1. YGa$_3$Al$_2$ (11$\bar{2}$0) in P$\bar{3}$m1, no. 164, film thickness 4.5 Å: r2SCAN surface energy per unit area 1.0 J m⁻²
2. ordered Mg$_{0.125}$Hg$_{0.125}$Cd$_{0.75}$S$_{0.5}$Se$_{0.5}$ in Pm, no. 6: HSE06 excess enthalpy over a mechanical mixture of R3m HgCd$_3$S$_2$Se$_2$ and R3m MgCd$_3$S$_2$Se$_2$ 0.350 meV atom⁻¹
3. Co3Pd2Ni5 in Cm, neutral Ni vacancy (next to 4 Co and 8 Ni), 30-atom cell, from the pure elements: MACE-MPA-0 (machine-learned potential) defect formation energy 1.6 eV
4. Ti$_5$Ge$_3$ in Fmmm, no. 69: r2SCAN unit cell dimension a 9.401 angstrom, cell length b 9.401 angstrom, c 11.59 angstrom